Task: estimate the scalar-relativistic LDA result for an isolated pair of neutral P and Ba atoms (lowest electronic state found, relative to the separate atoms) (remark: not checked against measurements).
Answer: interaction energy (2 Å apart) -0.214 eV, interaction energy (2.2 Å apart) -2.054 eV and interaction energy (2.4 Å apart) -2.704 eV

Q: What does scalar-relativistic r2SCAN give for the Ne + Sb system (two neutral atoms in free space) (pair energy minus the sum of the isolated-atom energies, lowest state found) (remark: not checked against measurements)?
A: The interaction energy (1.1 Å apart) is 56.39 eV, the interaction energy (1.2 Å apart) is 35.73 eV, the interaction energy (1.3 Å apart) is 23.05 eV, the interaction energy (1.4 Å apart) is 15.22 eV, the interaction energy (1.5 Å apart) is 10.33 eV and the interaction energy (1.6 Å apart) is 7.236 eV.

Q: What does scalar-relativistic r2SCAN give for the Be + P system (two neutral atoms in free space) (pair energy minus the sum of the isolated-atom energies, lowest state found) (remark: not checked against measurements)?
A: The interaction energy (0.07 Å apart) is 7856.4 eV, the interaction energy (0.1 Å apart) is 4682.0 eV, the interaction energy (0.125 Å apart) is 3294.9 eV, the interaction energy (0.15 Å apart) is 2436.8 eV, the interaction energy (0.2 Å apart) is 1485.1 eV and the interaction energy (0.25 Å apart) is 996.7 eV.

Q: What does scalar-relativistic MP2 give for an isolated pair of neutral B and Ag atoms (lowest electronic state found, relative to the separate atoms) (remark: not checked against measurements)?
A: The interaction energy (0.125 Å apart) is 10714.3 eV, the interaction energy (0.15 Å apart) is 7779.9 eV, the interaction energy (0.2 Å apart) is 4607.0 eV, the interaction energy (0.25 Å apart) is 2925.2 eV, the interaction energy (0.3 Å apart) is 1921.8 eV and the interaction energy (0.35 Å apart) is 1307.5 eV.

Task: estimate the scalar-relativistic MP2 result for the He + Cl system (two neutral atoms in free space) (pair energy minus the sum of the isolated-atom energies, lowest state found) (remark: not checked against measurements).
Answer: interaction energy (0.25 Å apart) 579.4 eV, interaction energy (0.3 Å apart) 411.8 eV, interaction energy (0.35 Å apart) 299.0 eV, interaction energy (0.4 Å apart) 219.0 eV, interaction energy (0.45 Å apart) 161.4 eV and interaction energy (0.5 Å apart) 119.7 eV

Q: What does scalar-relativistic Hartree-Fock give for an isolated pair of neutral Pd and I atoms (lowest electronic state found, relative to the separate atoms) (remark: not checked against measurements)?
A: The interaction energy (0.35 Å apart) is 9109.5 eV, the interaction energy (0.4 Å apart) is 6314.6 eV, the interaction energy (0.45 Å apart) is 4581.2 eV, the interaction energy (0.5 Å apart) is 3413.7 eV, the interaction energy (0.6 Å apart) is 1946.9 eV and the interaction energy (0.7 Å apart) is 1129.1 eV.

Q: What does scalar-relativistic r2SCAN give for the Y + Zr system (two neutral atoms in free space) (pair energy minus the sum of the isolated-atom energies, lowest state found) (remark: not checked against measurements; r2SCAN's free Zr atom has a configuration that isn't the lowest in CCSD(T))?
A: The interaction energy (1.8 Å apart) is 4.088 eV, the interaction energy (2 Å apart) is 0.269 eV, the interaction energy (2.2 Å apart) is -1.185 eV and the interaction energy (2.4 Å apart) is -1.630 eV.

Q: What does scalar-relativistic r2SCAN give for the Al + Hg system (two neutral atoms in free space) (pair energy minus the sum of the isolated-atom energies, lowest state found) (remark: not checked against measurements)?
A: The interaction energy (0.25 Å apart) is 9759.1 eV, the interaction energy (0.3 Å apart) is 6261.3 eV, the interaction energy (0.35 Å apart) is 4223.3 eV, the interaction energy (0.4 Å apart) is 2951.1 eV, the interaction energy (0.45 Å apart) is 2107.2 eV and the interaction energy (0.5 Å apart) is 1530.8 eV.

Task: estimate the scalar-relativistic ωB97M-V result for the Sb + Cs system (two neutral atoms in free space) (pair energy minus the sum of the isolated-atom energies, lowest state found) (remark: not checked against measurements).
Answer: interaction energy (2.4 Å apart) 1.430 eV, interaction energy (2.6 Å apart) 0.388 eV, interaction energy (2.8 Å apart) -0.421 eV and interaction energy (3 Å apart) -0.923 eV

Q: What does scalar-relativistic LDA give for the H + I system (two neutral atoms in free space) (pair energy minus the sum of the isolated-atom energies, lowest state found) (remark: not checked against measurements)?
A: The interaction energy (0.05 Å apart) is 9857.3 eV, the interaction energy (0.07 Å apart) is 6149.4 eV, the interaction energy (0.1 Å apart) is 3566.7 eV, the interaction energy (0.125 Å apart) is 2468.0 eV, the interaction energy (0.15 Å apart) is 1804.1 eV and the interaction energy (0.2 Å apart) is 1078.5 eV.

Q: What does scalar-relativistic MP2 give for the B + Bi system (two neutral atoms in free space) (pair energy minus the sum of the isolated-atom energies, lowest state found) (remark: not checked against measurements; lacks spin-orbit coupling, which matters here)?
A: The interaction energy (0.8 Å apart) is 146.4 eV, the interaction energy (0.9 Å apart) is 91.51 eV, the interaction energy (1 Å apart) is 58.22 eV, the interaction energy (1.1 Å apart) is 37.20 eV, the interaction energy (1.2 Å apart) is 23.47 eV and the interaction energy (1.3 Å apart) is 14.32 eV.

Task: estimate the scalar-relativistic MP2 result for the Al + V system (two neutral atoms in free space) (pair energy minus the sum of the isolated-atom energies, lowest state found) (remark: not checked against measurements).
Answer: interaction energy (0.15 Å apart) 10382.7 eV, interaction energy (0.2 Å apart) 5930.2 eV, interaction energy (0.25 Å apart) 3745.3 eV, interaction energy (0.3 Å apart) 2561.6 eV, interaction energy (0.35 Å apart) 1760.0 eV and interaction energy (0.4 Å apart) 1225.3 eV